Calculated properties

With binary-encounter-Bethe (BEB) theory on G0W0 levels//ωB97X-D3(BJ), we obtain for gaseous AcOEt (name: ethyl acetate) (remark: not checked against measurements) a position of the maximum in the electron ionisation cross-section of 83 eV.